HgSbTeI(010) surface [Cm], film 8.5 angstroms in thickness by HSE06 hybrid DFT → nearest-neighbor distance averaged over all atoms 2.752 Å, slab thickness between the outermost nuclei 7.335 Å, minimum nearest-neighbour distance 2.678 Å
rhombohedral BiBaO3(11-20) surface, film 6.2 angstroms in thickness by HSE06 hybrid DFT → nearest-neighbor distance averaged over all atoms 2.155 Å, slab thickness between the outermost nuclei 5.310 Å, minimum nearest-neighbour distance 2.004 Å
SnZn2Au8(100) surface [C2/m], film 7.1 angstroms in thickness by r2SCAN meta-GGA → nearest-neighbor distance averaged over all atoms 2.617 Å, slab thickness between the outermost nuclei 4.981 Å, minimum nearest-neighbour distance 2.498 Å
Ni3CoFe(001) surface [Cmcm], film 3.5 angstroms in thickness by r2SCAN meta-GGA → nearest-neighbor distance averaged over all atoms 2.381 Å, slab thickness between the outermost nuclei 1.869 Å, minimum nearest-neighbour distance 2.372 Å
Na2RbSbO4(100) surface [I-42m], film 14.9 angstroms in thickness by HSE06 hybrid DFT → nearest-neighbor distance averaged over all atoms 2.099 Å, slab thickness between the outermost nuclei 13.84 Å, minimum nearest-neighbour distance 1.859 Å
FeZn2 [I41/amd], (001) surface, 16.3 Å film by DFT (PBEsol) → nearest-neighbor distance averaged over all atoms 2.546 Å, slab thickness between the outermost nuclei 14.92 Å, minimum nearest-neighbour distance 2.487 Å
CsVS3 [P-1], (100) surface, 10.3 Å film by DFT (PBEsol) → nearest-neighbor distance averaged over all atoms 2.401 Å, slab thickness between the outermost nuclei 8.882 Å, minimum nearest-neighbour distance 2.104 Å
La3IrSn3Ge2 [P-62m], (10-10) surface, 13.2 Å film by r2SCAN meta-GGA → nearest-neighbor distance averaged over all atoms 2.898 Å, minimum nearest-neighbour distance 2.735 Å